r2SCAN+U run on CaCoSi4O10 [No. 130] finished: theoretical density = 3.00 g/cm3, decomposition energy ΔEd (compound minus competing phases) = 33 meV per atom
HSE run on Na2ZnSnSe4 [No. 82] finished: ΔHf = -0.88 eV per atom
r2SCAN, from the Fermi surface run on Co3Al3Si [No. 166] finished: average plasma frequency = 5.45 eV
r²SCAN run on Pd23ZnSb12Te12 [No. 146] finished: net magnetization = 0.00 μ_B/atom
G0W0 from r2SCAN run on Zn(SH)Br [No. 186] finished: calculated Eg,dir − Eg (G0W0, no excitonic effects) = 0.15 eV
r²SCAN run on Ca23Hf4TaO32 [No. 65] finished: volume per atom = 14.3 Å^3/atom
r²SCAN run on Sb3AsS6 [No. 26] finished: volume per atom = 25.4 Å^3/atom
r²SCAN run on omega-phase Zr (10-11) finished: surface formation energy = 1.82 J/m^2 [experiment: Zr (α (hcp), P63/mmc): mean surface energy 1.9 J/m²]